compound	space group	theory	result	experiment
K2Zn5As4	Cmcm	HSE	computed E_g (direct) 1.40 eV; computed band gap with SOC 1.02 eV	-
Hf₄Co₇Si₆	No. 229	r²SCAN	C11 337 GPa; C12 132 GPa; C44 155 GPa	-
Sc₆PTe₃Se₂	No. 12	r²SCAN	mean atoms-in-molecules (AIM) charge on Sc 1.57 e; mean atoms-in-molecules (AIM) charge on P -2.31 e; mean atoms-in-molecules (AIM) charge on Te -1.34 e; mean atoms-in-molecules (AIM) charge on Se -1.54 e	-
LaScGe₃	No. 194	r²SCAN	mean atomic volume 22 A^3/atom	-
Ca₅Pd₂Ge	No. 140	r²SCAN	computed energy gap 0.0 eV	-
SrBeZr₂N₄	No. 63	r²SCAN	electron effective mass m* 0.38 m₀	-
Ag3IBr2	Imm2	r2SCAN+rVV10 shifted to the HSE06 gap	real part of the refractive index for E ∥ a at 589 nm 2.18; b-axis refractive index at 589 nm 2.17; RI at 589 nm (along c) 2.15	Ag3IBr2 (rock-salt, Fm-3m): refractive index = 2.299 (at 589 nm)
YZr₂As₃	No. 71	r²SCAN	mean atoms-in-molecules (AIM) charge on Y 1.73 e; mean atoms-in-molecules (AIM) charge on Zr 1.71 e; mean atoms-in-molecules (AIM) charge on As -1.72 e	-
Sr₃BiMnO₆	No. 14	r2SCAN+U	distance to the convex hull 0.0 meV/atom; theoretical density 6.14 g/cm3; spin-orbit-corrected formation energy per atom -2.515 eV/atom	-
FePd4CuGa2	P4/mmm	r²SCAN	ρλ product along the least favorable axis 32.2 ×10⁻¹⁶ Ω m²	-
Sc₄HfPd₅	No. 123	r²SCAN	reflectivity at 450 nm 20 %; reflectivity at 550 nm 41 %; reflectivity at 633 nm 59 %; reflectivity at 650 nm 62 %	-
Sr₅P₄	No. 64	r2SCAN+rVV10	C44 23.3 GPa; C55 34.6 GPa; C66 17.9 GPa	-